Simulation summary

HSE06 hybrid DFT gives the Bi_Si-Zn_Si associate in elemental silicon-I (charge 0, spin 1/2, about Cs symmetry, nucleus: Zn with 3 Si at 2.33 to 2.44 Å and 1 Bi at 2.66 Å, part of the defect, 2.44 Å from the atom with the most spin) (remark: probably depends on the cell's size) an eQV_zz/h (⁶⁷Zn) of -36.9 MHz, a quadrupolar asymmetry parameter ηQ of 0.55, a spin density integrated over the atom's Voronoi cell of 0.115 electrons, a s-orbital spin population in the atom's PAW sphere of -0.003 electrons, a spin-up minus spin-down p occupation in the atom's PAW sphere of 0.059 electrons and an integrated d spin density inside the atomic PAW sphere of 0.007 electrons.